{"compound": "tetragonal BaMnIrAs2", "space_group": "I-4m2, tetragonal", "method": "PBEsol", "remark": "not the ground state", "electronic DOS in a window of about ±0.2 eV centered on the Fermi energy [states/eV per atom]": 0.576, "spin polarisation in the vicinity of the Fermi level [%]": -11.51, "arithmetic mean of the Voigt and Reuss shear moduli [GPa]": 40.17, "VRH Young's modulus [GPa]": 104.0, "C11 [GPa]": 146.3, "C12 [GPa]": 63.86}
{"compound": "monoclinic NbW3S7Se", "space_group": "Cm, monoclinic", "method": "LDA", "electronic DOS in a window of about ±0.4 eV centered on the Fermi energy [states/eV per atom]": 0.287}
{"compound": "cubic Mn3CoSi", "space_group": "P213, cubic", "system": "(001) surface plane, 11.9-Å-thick slab", "method": "PBEsol", "remark": "doubtful: the cells may be in different spin or electronic states, so their differences needn't come from the stated change", "WF [eV]": 4.34}
{"compound": "AgZn2InTe4", "space_group": "I-42m", "system": "Cu substituting for Zn, 1 in 8", "method": "r2SCAN", "lattice parameter a [Å]": 6.290, "lattice parameter c [Å]": 12.53, "doped-site bond distance d_avg, averaged over the 4 nearest neighbours [Å]": 2.590, "change in cell volume per atom [%]": -0.965}
{"compound": "stannite Cu2ZnSnSe4", "system": "Ir atom occupying a Sn lattice site (Ir(Sn)), substitution level 1/4", "method": "PBEsol", "substitution energy [eV]": 2.06}
{"compound": "monoclinic Cr7Se8", "space_group": "C2/m, monoclinic", "system": "Te atom occupying a Se lattice site (Te(Se)) (site 1 of 3), substitution level 1/16", "method": "MS-PBEl", "electronic DOS in a window of about ±0.4 eV centered on the Fermi energy [states/eV per atom]": 0.484, "spin polarisation in the vicinity of the Fermi level [%]": 9.04, "net μ_spin per cell [Bohr magnetons]": 7.591, "maximum spin magnetic moment on a single atom [Bohr magnetons]": 3.445}
{"compound": "orthorhombic Cd2Zn3S2Se3", "space_group": "Imm2, orthorhombic", "system": "In atom occupying a Zn lattice site (In(Zn)) (next to 2 S and 2 Se), substitution level 1/9", "method": "PET-OMat-S (machine-learned potential)", "substitution energy [eV]": 0.92}
{"compound": "trigonal Sn3Ge4C", "space_group": "P3m1, trigonal", "method": "MS2", "electronic DOS in a window of about ±0.4 eV centered on the Fermi energy [states/eV per atom]": 0.142}
{"compound": "MoCo3Ni4", "space_group": "I4/mmm", "system": "(100) surface, 3.5 Å film", "method": "PBEsol+DMFT", "largest local d moment surviving at long times in the paramagnet [Bohr magnetons]": 1.684, "largest equal-time local magnetic moment of any d shell [Bohr magnetons]": 1.885}
{"compound": "VMo8", "space_group": "I4/mmm", "method": "r2SCAN+SOC", "cell volume per atom [Å³/atom]": 15.4}
{"compound": "orthorhombic ScMo2Al3In", "space_group": "Fmm2, orthorhombic", "method": "r2SCAN", "formation energy from the elements [eV/atom]": -0.29}
{"compound": "hexagonal Li2ZnSi", "space_group": "P63/mmc, hexagonal", "system": "(0001) surface plane, 12.2-Å-thick slab", "method": "PBEsol", "electronic DOS in a window of about ±0.2 eV centered on the Fermi energy [states/eV per atom]": 0.089}